TiZrAg (space group I4mm) | hybrid DFT (HSE06) | density of states within about 0.2 eV of the Fermi level: 0.375 states/eV per atom | mean Fermi velocity: 4.815 10⁵ m/s
zinc selenide ZnSe (space group R3m) | hybrid DFT (HSE06) | calculated band gap: 2.36 eV; vs observed: ZnSe (F-43m): band gap = 2.6 eV (0 K)
SiGe2 (space group Cm) | hybrid DFT (HSE06) | calculated band gap: 1.05 eV
Cu₂InBSe₄ (space group I4̄) | DFT (PBEsol) | elastic Debye temperature: 282.7 K
yttrium silver germanide YAgGe (space group P6₃mc) | HSEsol | calculated band gap: 0.00 eV
titanium niobium phosphide TiNbP₂ (space group R3m), constrained to the ScNbP₂ lattice | DFT (r2SCAN) | resistivity from phonons at 300 K (in the basal plane): 60.88 μΩ cm | resistivity from phonons at 300 K (along c): 51.28 μΩ cm | electron-phonon coupling constant λ: 0.655 | electrons' mean free path at 300 K: 2.624 nm
magnesium zinc oxide Mg₅ZnO₆ (space group P4̄m2) | AM05 | calculated band gap: 2.53 eV
CaHfNb2B8 (space group Immm) | PET-OMat-S (machine-learned potential) | formation energy: -0.65 eV/atom
potassium yttrium selenide KYSe₂ (space group P3̄m1) | rev-vdW-DF2 | volume: 29.2 Å³/atom
molybdenum fluoride MoF₃ (space group C2/m) | hybrid DFT (HSE06) | calculated band gap: 1.29 eV
CaAuAs (space group P-6m2) | optB88-vdW | calculated band gap: 0.00 eV
ordered W₀.₅Mo₁.₅Nb (space group Cmmm) | hybrid DFT (HSE06) | formation energy: -0.07 eV/atom